Q: What does MS0 give for the (100) face of Ca2MgAsSb in Cmc2_1 (film 4.4 angstroms in thickness) (remark: doubtful: it includes the strain energy of another functional's geometry)?
A: The γ_surf is 0.71 J/m2.

Q: What does PET-OMAD-S (machine-learned potential) give for the (110) face of CuSn2 in Fm-3m (film 11.3 angstroms in thickness)?
A: The γ_surf is 0.59 J/m2.

Q: What does DFT-HSE06 give for the (100) face of Ni5Ga2Sb in I4/mmm (film 5.6 angstroms in thickness) (remark: doubtful: it includes the strain energy of another functional's geometry)?
A: The γ_surf is 1.49 J/m2.

Task: estimate the DFT-r2SCAN result for the (100) surface of Sc4GeO8 in C2/m (10.1 Å film).
Answer: γ_surf 1.30 J/m2

Task: estimate the SevenNet-l3i5 (machine-learned potential) result for the (100) face of Ca2ZrO4 in Pbam (film 14.2 angstroms in thickness).
Answer: γ_surf 1.22 J/m2

Q: What does DFT-r2SCAN give for the (110) face of MgTaIrZn in F-43m (film 17.7 angstroms in thickness)?
A: The γ_surf is 1.86 J/m2.

Q: What does r²SCAN+D3(BJ)-ATM+SOC give for the (001) surface of Zr2Pd2Au in Cmcm (9.7 Å film) (remark: doubtful: it includes the strain energy of another functional's geometry)?
A: The γ_surf is 1.74 J/m2.

Q: What does DFT-HSE06 give for the (110) face of MnFeAl2 in Fm-3m (film 4.1 angstroms in thickness) (remark: doubtful: it includes the strain energy of another functional's geometry)?
A: The γ_surf is 1.02 J/m2.

Task: estimate the DFT-PBEsol result for the (100) face of AlBP2 in Pmn2_1 (film 15.5 angstroms in thickness).
Answer: γ_surf 0.55 J/m2

Task: estimate the DFT-PBEsol result for the (110) face of Co4ZnGa3 in P4/mmm (film 10.0 angstroms in thickness).
Answer: γ_surf 1.96 J/m2

Task: estimate the PET-OMat-S+D3(BJ) (machine-learned potential) result for the (110) face of Ti2Pt2GaSb in I-42d (film 4.3 angstroms in thickness).
Answer: γ_surf 1.98 J/m2

Task: estimate the HISS result for the (001) surface of AmI2 in P21/c (7.6 Å film) (remark: doubtful: it includes the strain energy of another functional's geometry).
Answer: γ_surf 0.32 J/m2

Q: What does HSE12s give for the (110) surface of RhPdNiAl in F-43m (6.3 Å film) (remark: doubtful: it includes the strain energy of another functional's geometry)?
A: The γ_surf is 0.83 J/m2.

Task: estimate the DFT-HSE06 result for the (10-10) face of Ti6AuAs2 in P-62m (film 6.1 angstroms in thickness) (remark: doubtful: it includes the strain energy of another functional's geometry).
Answer: γ_surf 2.10 J/m2

Task: estimate the DFT-r2SCAN result for the (10-11) face of ScFe6Ge6 in P6/mmm (film 11.3 angstroms in thickness) (remark: not the ground state).
Answer: γ_surf 1.42 J/m2

Task: estimate the DFT-HSE06 result for the (100) surface of Ti2PdSi2 in P4/mbm (12.4 Å film) (remark: doubtful: it includes the strain energy of another functional's geometry).
Answer: γ_surf 2.22 J/m2

Task: estimate the DFT-PBEsol result for the (100) face of YMnNiGe2 in I-4m2 (film 6.0 angstroms in thickness).
Answer: γ_surf 1.77 J/m2

Q: What does DFT-PBEsol give for the (010) face of Ta2Ti3C5 in Immm (film 6.5 angstroms in thickness)?
A: The γ_surf is 1.85 J/m2.

Q: What does DFT-HSE06 give for the (100) surface of Zn2SnSiAs4 in I-42m (14.2 Å film)?
A: The γ_surf is 0.80 J/m2.

Task: estimate the DFT-r2SCAN result for the (100) face of Mg3Ge2 in P4_32_12 (film 8.0 angstroms in thickness).
Answer: γ_surf 0.62 J/m2

Q: What does r²SCAN+rVV10 give for the (001) face of TiSiGe in P2/c (film 8.4 angstroms in thickness) (remark: doubtful: it includes the strain energy of another functional's geometry)?
A: The γ_surf is 1.97 J/m2.

Task: estimate the DFT-PBEsol result for the (10-11) face of Fe3SnGe in R-3m (film 4.2 angstroms in thickness).
Answer: γ_surf 1.53 J/m2

Q: What does MACE-MPA-0 (machine-learned potential) give for the (110) face of Zr2Co2Sn in Cmmm (film 11.2 angstroms in thickness)?
A: The γ_surf is 1.72 J/m2.

Task: estimate the DFT-PBEsol result for the (001) face of CsO3 in P2_1/c (film 7.7 angstroms in thickness) (remark: doubtful: the cells may differ in a second way, such as a distortion that only some of them made, so their differences needn't come from the stated change).
Answer: γ_surf 0.08 J/m2